| Formula | Symmetry | Method | Result |
|---|---|---|---|
| magnesium cadmium zinc telluride Mg₂CdZn₂Te₅ | I-4m2, tetragonal | r²SCAN+rVV10 | square root of the c-axis mean-square displacement (MSD) of Te at 298 K 0.119 Å; square root of the mean-square displacement (MSD) of Te along an axis normal to c at 298 K 0.119 Å |
| rubidium thallium palladium oxide Rb₂Tl₂PdO₆ | C2/m, monoclinic | DFT-r2SCAN | rms displacement of Pd along the a axis at 298 K 0.063 Å; b-axis RMS displacement of Pd at 298 K 0.062 Å; square root of the c-axis mean-square displacement (MSD) of Pd at 298 K 0.080 Å; rms displacement of O along the a axis at 298 K 0.087 Å; b-axis RMS displacement of O at 298 K 0.087 Å; square root of the c-axis mean-square displacement (MSD) of O at 298 K 0.096 Å |